formula; case; theory; remark; result
bare TiN(100) slab; "reaction MoO2Cl2 → MoO2Cl* + Cl* at a full inhibitor layer of isopropanol (bound by iPrOH → C3H7O* + ½ H2; 5.0 per nm²), simulation cell cross-section 1.78 nm²"; r²SCAN+rVV10; not checked against measurements; reaction energy (from the separated reactants to the adsorbed products) -1.03 eV
aminated monoclinic HfO2(001), with 3.8 bridging NH2 and 3.8 bridging OH per nm²; "reaction [C4H9S]* + HfCl4 → Cl* + [C4H9S]HfCl3 at a full inhibitor layer of butanethiol (bound by BuSH + NH2* → C4H9S* + NH3; 3.8 per nm²), 1.06 nm² cell"; r²SCAN+rVV10; "not checked against measurements; the slab has a lower form"; reaction energy (from the separated reactants to the separated products) 0.75 eV
clean Ru(101̄0); "reaction MoO2Cl2 → MoO2Cl* + Cl* at a full inhibitor layer of aniline (bound by aniline → C6H6N* + ½ H2; 3.3 per nm²), simulation cell cross-section 0.92 nm²"; optB88-vdW//r²SCAN+rVV10; "not checked against measurements; its electronic state is in doubt; r2SCAN+rVV10's magnetism here may be an artefact; the inhibitors move aside, over an unknown barrier"; reaction energy (from the separated reactants to the adsorbed products) -0.53 eV